First-principles data

compound  space group  functional  remark  formation energy [eV/atom]
Pb2LaNaO6  I-42m, #121  rev-vdW-DF2  doubtful: it includes the strain energy of another functional's geometry  -1.73
ordered Pb2SnS2Te0.5Se0.5  Amm2, #38  DFT-PBE  -  -0.45